- In$_2$SnS (I$\bar{4}$2d): PET-OMat-S (machine-learned potential) atomic volume 32.3 Å³ per atom